Computed values

GGA-PBEsol gives rhodium monohydride (No. 131) (remark: the magnetic order is undecided) a largest site-resolved magnetic moment of 0.27 μB, a volume magnetization μ_0M of 0.25 T, an abs((N_↑ − N_↓)/(N_↑ + N_↓)) at E_F of 8 % and an energy of the lowest non-ferromagnetic order relative to the ferromagnetic state of 2 meV per magnetic atom.
r²SCAN gives Lu2RhIr (No. 123) (remark: the magnetic order is undecided) a largest site-resolved magnetic moment of 0.13 μB, a volume magnetization μ_0M of 0.01 T, an abs((N_↑ − N_↓)/(N_↑ + N_↓)) at E_F of 19 % and an energy of the lowest non-ferromagnetic order relative to the ferromagnetic state of 0.0 meV per magnetic atom.
r²SCAN predicts that GdIr4B4 (No. 86) (remark: the magnetic order is undecided) has a largest site-resolved magnetic moment of 7.01 μB, a volume magnetization μ_0M of 0.00 T, an abs((N_↑ − N_↓)/(N_↑ + N_↓)) at E_F of 0.0 % and an energy of the lowest non-ferromagnetic order relative to the ferromagnetic state of -3 meV per magnetic atom.
r²SCAN predicts that LaNiH3 (No. 63) has a largest site-resolved magnetic moment of 0.73 μB, a volume magnetization μ_0M of 0.18 T, an abs((N_↑ − N_↓)/(N_↑ + N_↓)) at E_F of 7 % and an energy of the lowest non-ferromagnetic order relative to the ferromagnetic state of 12 meV per magnetic atom.
r²SCAN predicts that Cr2AlC MAX phase (P63/mmc) has a largest site-resolved magnetic moment of 1.32 μB, a volume magnetization μ_0M of 0.00 T, an abs((N_↑ − N_↓)/(N_↑ + N_↓)) at E_F of 0.0 % and an energy of the lowest non-ferromagnetic order relative to the ferromagnetic state of -74.6 meV per magnetic atom.
r²SCAN gives Ti2BeGe2 (No. 127) a largest site-resolved magnetic moment of 0.34 μB, a volume magnetization μ_0M of 0.00 T, an abs((N_↑ − N_↓)/(N_↑ + N_↓)) at E_F of 0.0 % and an energy of the lowest non-ferromagnetic order relative to the ferromagnetic state of -5 meV per magnetic atom.
r²SCAN predicts that Ta2Ni3Ge (No. 194) has a largest site-resolved magnetic moment of 0.59 μB, a volume magnetization μ_0M of 0.44 T, an abs((N_↑ − N_↓)/(N_↑ + N_↓)) at E_F of 3 % and an energy of the lowest non-ferromagnetic order relative to the ferromagnetic state of 31.8 meV per magnetic atom.
r²SCAN gives LiTi2NbIn2 (No. 123) (remark: the magnetic order is undecided) a largest site-resolved magnetic moment of 0.13 μB, a volume magnetization μ_0M of 0.03 T, an abs((N_↑ − N_↓)/(N_↑ + N_↓)) at E_F of 11 % and an energy of the lowest non-ferromagnetic order relative to the ferromagnetic state of 2.4 meV per magnetic atom.